| crystal | space group | method | remark | heat of formation [eV atom⁻¹] |
|---|---|---|---|---|
| ordered YSc<sub>1.5</sub>Al<sub>0.5</sub>N<sub>3</sub> | Cm, #8 | PBE | doubtful: it includes the strain energy of another functional's geometry | -1.6 |
| ordered KBr<sub>0.75</sub>Cl<sub>0.25</sub> | Im-3m, #229 | PBEsol | - | -1.8 |